tetragonal Cr$_{4}$W (I4/m, no. 87) was studied in vdW-DF-C09, where its average DOS within approximately ±0.2 eV of the Fermi level equals 0.686 states/eV per atom. The (100) face of orthorhombic Ge$_{2}$Pd$_{2}$Pt (Cmc2$_{1}$, no. 36) (film thickness 5.7 Å) was studied in r2SCAN (remark: doubtful), where its average DOS within approximately ±0.2 eV of the Fermi level equals 0.497 states/eV per atom.